Simulation summary

When Au substituting for Zn in MgHg2ZnS4 [R3m] (1 in 4) is calculated with HISS, the calculated widest DOS gap near the Fermi level E_F is 0.874 eV, the calculated E_LUMO − E_HOMO is 0.459 eV and the maximum site-projected spin moment is 0.340 μB.
When Zr6CoCl15 [Im-3m] is calculated with optB88-vdW, the calculated widest DOS gap near the Fermi level E_F is 1.059 eV and the calculated E_LUMO − E_HOMO is 1.059 eV.
When In2O3 (R-3c) is measured, the band gap is 3.0 eV (corundum type, approximate). We ran DD-r2SCANH on corundum-type In2O3 [R-3c] and found that its calculated widest DOS gap near the Fermi level E_F is 3.371 eV and its calculated E_LUMO − E_HOMO is 3.371 eV.
We ran HSE on Te substituting for Sb in Ca4Sb2S [I-42d] (1 in 8) and found that its calculated widest DOS gap near the Fermi level E_F is 0.766 eV, its calculated E_LUMO − E_HOMO is 0.467 eV, its total magnetic moment per cell is 1 μB and its maximum site-projected spin moment is 0.069 μB.
When Se_Cl in Sr3SiCl2 [C2/m] (1 of 10 replaced) is calculated with HSE, the calculated widest DOS gap near the Fermi level E_F is 0.303 eV and the calculated E_LUMO − E_HOMO is 0.000 eV.
We ran HSE on Ge_Si (site 1 of 2) in delta′-SrSiO3 (1 of 8 replaced) and found that its calculated widest DOS gap near the Fermi level E_F is 6.201 eV and its calculated E_LUMO − E_HOMO is 6.201 eV.
We ran HSE on Se_F in a sheet of UO2F2 (1 of 14 replaced) and found that its calculated widest DOS gap near the Fermi level E_F is 1.760 eV, its calculated E_LUMO − E_HOMO is 1.751 eV, its total magnetic moment per cell is 1 μB and its maximum site-projected spin moment is 0.530 μB.
When a vanadium-on-Cr substitution in CrCu2Se4 [P-42m] (1 of 4 replaced) is calculated with HSE, the calculated widest DOS gap near the Fermi level E_F is 0.801 eV and the calculated E_LUMO − E_HOMO is 0.000 eV.
We ran RS-DDH on W_Al in delafossite AlCuO2 [R-3m] (1 of 13 replaced) and found that its calculated widest DOS gap near the Fermi level E_F is 2.281 eV, its calculated E_LUMO − E_HOMO is 2.281 eV, its total magnetic moment per cell is 3 μB and its maximum site-projected spin moment is 1.634 μB.
We ran MS1 on Te_P (site 2 of 5) in AlGa5P5Sb [Pmm2] (1 of 20 replaced) and found that its calculated widest DOS gap near the Fermi level E_F is 0.948 eV and its calculated E_LUMO − E_HOMO is 0.000 eV.
When Te_Se (5-fold site) in CuLuSrSe3 [Cmcm] (1 of 18 replaced) is calculated with DSH, the calculated widest DOS gap near the Fermi level E_F is 2.266 eV and the calculated E_LUMO − E_HOMO is 2.266 eV.
When B5P2AsSb2 [Imm2] is calculated with HSE, the calculated widest DOS gap near the Fermi level E_F is 1.127 eV and the calculated E_LUMO − E_HOMO is 1.127 eV.
When Cl substituting for F in a sheet of ZrP2O6F2 (1 in 6) is calculated with r2SCAN+SOC, the calculated widest DOS gap near the Fermi level E_F is 4.911 eV and the calculated E_LUMO − E_HOMO is 4.911 eV.
We ran r2SCAN+D3(BJ)-ATM on Va_Cl[0] in Y2GeCl2 [R-3m] (35-atom supercell) and found that its calculated widest DOS gap near the Fermi level E_F is 0.388 eV and its calculated E_LUMO − E_HOMO is 0.000 eV.
Experimentally, Si0.8Ge0.2 (alloy, amorphous) has an optical gap of 1.62 eV (film, hydrogenated (a-Si1-xGex:H), glow discharge). We ran GGA-PBEsol on As_Si (site 4 of 5) in GeSi4 [I-4m2] (6.25% As doping) and found that its calculated widest DOS gap near the Fermi level E_F is 0.250 eV and its calculated E_LUMO − E_HOMO is 0.000 eV.
We ran HSE06+D3(BJ) on a neutral La vacancy in LaHBr2 [P63/mmc] (32-atom cell) and found that its calculated widest DOS gap near the Fermi level E_F is 2.114 eV, its calculated E_LUMO − E_HOMO is 2.114 eV, its total magnetic moment per cell is 1 μB and its maximum site-projected spin moment is 0.223 μB.